When an O dangling bond with two Al back bonds close to the interface of amorphous Al2O3 on monolayer MoS2 (2.1 Å from interface 2 on the amorphous Al2O3 side) is calculated with HISS (remark: one site in one model; the same calculation in HSE06 missed its lab check), the thermodynamic charge transition level ε(0/-1) relative to the valence band maximum of monolayer MoS2 is 0.42 eV.
When an O vacancy near the interface of amorphous SiO2 on monolayer MoS2 (1.8 Å into the amorphous SiO2 from interface 1, at a site bonded to 2 Si) is calculated with r²SCAN+rVV10 (remark: one site in one model; a metastable level in HSE06; includes a wider rearrangement of the stack; not converged with the cell's size; the same calculation in HSE06 missed its lab check), the thermodynamic charge transition level ε(+2/+1) relative to the valence band maximum of monolayer MoS2 is 0.99 eV.
We ran HSE06+D3(BJ) on an O dangling bond (backed by three Hf) near the interface of amorphous HfO2 on monolayer MoS2 (1.5 Å from interface 2 on the amorphous HfO2 side) (remark: one site in one model; a metastable level; the defect moves or rebonds away from this site; this method missed its lab check) and found that its thermodynamic charge transition level ε(+1/0) relative to the valence band maximum of monolayer MoS2 is 0.82 eV, its transition level below conduction band of monolayer MoS2 (+1/0) is 1.30 eV, its (+1/0) charge transition level above the VBM of amorphous HfO2 is 1.72 eV and its trap depth below the conduction band of amorphous HfO2, +1/0 transition is 3.84 eV.
We ran HISS on an S vacancy near the h-BN/monolayer MoS2 interface (1.5 Å deep in single-layer MoS2 (interface 2), Mo-coordinated site, CN = 3) (remark: one site in one model; includes a wider rearrangement of the stack; not converged with the cell's size; a broken-symmetry spin state; the same calculation in HSE06 missed its lab check) and found that its thermodynamic charge transition level ε(0/-1) relative to the valence band maximum of monolayer MoS2 is 1.26 eV.